First-principles data

Calculations on Sc-site Ga (Ga_Sc) in ScSCl (space group Pmmn, no. 59) (1 out of 8) with MS-B86bl yield a calculated width of the largest electronic gap close to E_F of 2.013 eV and a calculated highest occupied to lowest unoccupied eigenvalue gap of 2.013 eV.
Calculations on LaIr2Ge (space group I4_1/amd, no. 141) with optB88-vdW (remark: doubtful: it includes the strain energy of another functional's geometry) yield an E_f of -0.7 eV atom⁻¹.
Calculations on La2CuZn4Al3 (space group P-4m2) with HSE06 hybrid DFT yield a density of states within about 0.4 eV of the Fermi energy of 0.402 states/eV per atom, a Hill-averaged shear modulus G_H of 42.83 GPa, an E_Hill of 107.5 GPa, an elastic stiffness c11 of 133.3 GPa, an elastic stiffness c12 of 29.19 GPa and an elastic stiffness c13 of 55.92 GPa.
With DFT (PBEsol), we obtain for the (001) face of La2HfZrPt2 (space group Ibam, no. 72) (7.0-Å-thick slab) a density of states within about 0.2 eV of the Fermi energy of 1.293 states/eV per atom.
With DFT-LDA, we obtain for NiSbO2 (space group C222_1, no. 20) a density of states within about 0.4 eV of the Fermi energy of 0.286 states/eV per atom, a spin polarization near the Fermi level of -79.64 % and a max. atomic spin moment m_s of 0.864 μ_B.
Calculations on a (100)-oriented film of LaIrGeN (with a thickness of about 10 Å, orientation given in the ordered crystal's own axes) with DFT (PBEsol) yield a density of states within about 0.2 eV of the Fermi energy of 0.369 states/eV per atom.
With HSE06 hybrid DFT, we obtain for the (110) surface of SrAgBi (space group F-43m) (5.0 Å film) a CBM depth below vacuum of 2.7 eV.
Calculations on a neutral vacant Sb site (Va_Sb) in elpasolite Cs2NaSbCl6 (40-atom supercell, referenced to the pure elements) with AM05 (remark: doubtful: it includes the strain energy of another functional's geometry) yield a defect formation energy of 4.9 eV.
With HSE06 hybrid DFT, we obtain for O-site P (P_O) (5-fold site) in BaO3 (space group Aea2, no. 41) (8.33% P substitution) a lattice parameter along the a axis of 6.286 Å, a lattice parameter b of 6.854 Å, a lattice parameter c of 6.655 Å, a ⟨d⟩ from the doped site to its 2 NNs of 1.572 Å and a lattice volume change on a per-atom basis of 5.467 %.
With rVV10, we obtain for an ultrathin sheet of NiSe (space group R-3m, no. 166) (3-layer) a work function Φ of 4.9 eV.
With r2SCAN+SOC, we obtain for the (10-10) face of Au5CuSn6 (space group P-31m, no. 162) (12.9-Å-thick slab) a work function Φ of 4.5 eV.
Calculations on a neutral Al-on-Ta antisite defect (Al_Ta) (site 2 of 2) in LaAlTa2O8 (space group Cm, no. 8) (calculated in a cell of 24 atoms) with DFT (PBEsol) yield an average displacement of first-nearest-neighbor atoms away from the defect site of -0.048 Å and a max. displacement of host atoms of 0.621 Å.
Calculations on the (010) face of CoNi5 (space group Cmmm, no. 65) (10.4-Å-thick slab) with r2SCAN meta-GGA yield a density of states within about 0.2 eV of the Fermi energy of 1.084 states/eV per atom, a spin polarization near the Fermi level of -79.18 % and a max. atomic spin moment m_s of 2.074 μ_B.
With DFT-LDA, we obtain for a sheet of Ge2SeTe (space group Pmc21) (1 layer) a VBM depth below vacuum of 4.6 eV.
Calculations on the (110) face of Ti6C3N2 (space group C2/m, no. 12) (4.3-Å-thick slab) with r2SCAN meta-GGA yield a mean distance to the closest neighbouring atom of 1.995 Å, a geometric slab thickness excluding atomic radii of 3.306 Å and a shortest interatomic distance of 1.954 Å.
Calculations on C-site P (P_C) (next to 6 Ta) in Ta2Nb3C2N3 (space group P3m1, no. 156) (1 out of 8) with PET-MAD-S 1.6 (machine-learned potential) yield a substitution energy of 0.4 eV.